{"formula": "PbMn2O6", "sg": "P-31m", "xc": "r2SCAN+U, Reuss's bound at 300 K", "Reuss bulk modulus at 300 K by r2SCAN+U [GPa]": 172.8}
{"formula": "Ca1 O4 Ti2", "sg": "Cmcm", "xc": "r2SCAN+U, Reuss's bound at 300 K", "Reuss bulk modulus at 300 K by r2SCAN+U [GPa]": 168.5}
{"formula": "Ca2 Mn1 O6 Ti1", "sg": "P2_1/c", "xc": "r2SCAN+U, Reuss's bound at 300 K", "Reuss bulk modulus at 300 K by r2SCAN+U [GPa]": 185.4}
{"formula": "Cu1 Fe1 O3", "sg": "R-3", "xc": "r2SCAN+U, Reuss's bound at 300 K", "Reuss bulk modulus at 300 K by r2SCAN+U [GPa]": 199.4}
{"formula": "Br8 Mn3 Na1", "sg": "C2/m", "xc": "r2SCAN+U+rVV10, Reuss's bound at 300 K", "Reuss bulk modulus at 300 K by r2SCAN+U [GPa]": 13.9}
{"formula": "Ca1 Cu3 O12 Sn4", "sg": "Im-3", "xc": "r2SCAN+U, Reuss's bound at 300 K", "Reuss bulk modulus at 300 K by r2SCAN+U [GPa]": 193.8}
{"formula": "Cu5O2(AsO4)2", "sg": "P-1", "xc": "r2SCAN+U, Reuss's bound at 300 K", "Reuss bulk modulus at 300 K by r2SCAN+U [GPa]": 67.4}
{"formula": "Ba1 Cu3 O4", "sg": "Cmmm", "xc": "r2SCAN+U, Reuss's bound at 300 K", "Reuss bulk modulus at 300 K by r2SCAN+U [GPa]": 61.6}